According to RPBE on rescaled r²SCAN geometries, an extra He atom in amorphous Ta36Si14N50 (mean over cells, without zero-point energy) (remark: not checked against measurements; a cell of the glass isn't fully settled; the settled glass's own saddles weren't calculated, which makes the barrier unsure; the glass itself settled at a site, which makes this unsure; a most stable site has a host atom moved to another place, and a lower one may have been missed; for H in metallic glasses such barriers are mostly above the measured ones; a learned potential made the glass) has an activation energy for diffusion of 2.55 eV.
According to RPBE on rescaled r²SCAN geometries, an added helium atom in amorphous Ti35Si22N43 (in one cell, at the highest saddle of the easiest endless path, with nearby atoms N 1.99, Ti 1.99, N 2.03, Ti 2.30, Ti 2.43 Å away, without zero-point energy) (remark: not checked against measurements; the glass itself settled at a site, which makes this unsure; a most stable site has a host atom moved to another place, and a lower one may have been missed; for H in metallic glasses such barriers are mostly above the measured ones; a learned potential made the glass) has an activation energy for diffusion of 2.05 eV.
According to r²SCAN, an added oxygen atom in amorphous Hf41Si11N48 (in one cell, at the highest saddle of the easiest endless path, with nearby atoms Si 1.90, Hf 2.02, Hf 2.15 Å away, without zero-point energy) (remark: not checked against measurements; the glass itself settled at a saddle, which makes this unsure; a most stable site has a host atom moved to another place, and a lower one may have been missed; for H in metallic glasses such barriers are mostly above the measured ones; a learned potential made the glass) has an activation energy for diffusion of 2.98 eV.
At the PBEsol on rescaled r²SCAN geometries level, an extra S atom in amorphous Ta2N (in one cell, at the highest saddle of the easiest endless path, with nearby atoms Ta 2.35, Ta 2.40, Ta 2.41, Ta 2.44, Ta 2.60, N 2.68, Ta 2.68 Å away, without zero-point energy) (remark: not checked against measurements; a most stable site has a host atom moved to another place, and a lower one may have been missed; an unconverged hop may be higher; for H in metallic glasses such barriers are mostly above the measured ones; a learned potential made the glass) shows an activation energy for diffusion of 3.44 eV.
According to PBEsol on rescaled r²SCAN geometries, an added fluorine atom in amorphous Ta50N32O18 (in one cell, at the highest saddle of the easiest endless path, with nearby atoms O 2.14, Ta 2.20, O 2.33, O 2.34, Ta 2.35, Ta 2.41 Å away, without zero-point energy) (remark: not checked against measurements; a site's energy may be too low, if the glass itself settled; a cell of the glass isn't fully settled; the settled glass's own saddles weren't calculated, which makes the barrier unsure; a most stable site has a host atom moved to another place, and a lower one may have been missed; for H in metallic glasses such barriers are mostly above the measured ones; a learned potential made the glass) has an activation energy for diffusion of 3.78 eV.
According to RPBE on rescaled r²SCAN geometries, an added argon atom in amorphous WSi2 (in one cell, at the highest saddle of the easiest endless path, with nearby atoms Si 2.39, W 2.39, Si 2.80 Å away, without zero-point energy) (remark: not checked against measurements; a site's energy may be too low, if the glass itself settled; a cell of the glass isn't fully settled; the settled glass's own saddles weren't calculated, which makes the barrier unsure; a most stable site has a host atom moved to another place, and a lower one may have been missed; the chain of hops may not join up in DFT; for H in metallic glasses such barriers are mostly above the measured ones; a learned potential made the glass) has an activation energy for diffusion of 4.58 eV.
According to RPBE on rescaled r²SCAN geometries, an extra O atom in amorphous Ta36Si14N50 (in one cell, at the highest saddle of the easiest endless path, with nearby atoms Si 1.67, Ta 2.02, Ta 2.08 Å away, without zero-point energy) (remark: not checked against measurements; a most stable site has a host atom moved to another place, and a lower one may have been missed; one hop may have a higher saddle; the chain of hops may not join up in DFT; for H in metallic glasses such barriers are mostly above the measured ones; a learned potential made the glass) has an activation energy for diffusion of 2.39 eV.